Simulation summary

1. Sc4Ru3In in P4/mmm: DFT (r2SCAN) average DOS within approximately ±0.2 eV of the Fermi level 0.531 states/eV per atom
2. C2N2Nb3Ta in P3m1: r2SCAN+SOC average DOS within approximately ±0.2 eV of the Fermi level 0.495 states/eV per atom
3. LaCuSb in I41md, on the lattice of LaPtSb: DFT (r2SCAN) average DOS within approximately ±0.2 eV of the Fermi level 0.626 states/eV per atom, free-carrier plasma energy averaged over all directions 2.590 eV, basal-plane Drude plasma energy ħω_p 2.873 eV, Drude plasma energy ħω_p along the c axis 1.901 eV, mean ρ0 × λ over crystal directions 24.46 10⁻¹⁶ Ω m², bulk resistivity × MFP, basal plane 19.89 10⁻¹⁶ Ω m²
4. BIn3N2P2 in P-4m2, -0.75% biaxial strain in the (001) plane: PBEsol+D3 average DOS within approximately ±0.2 eV of the Fermi level 0.124 states/eV per atom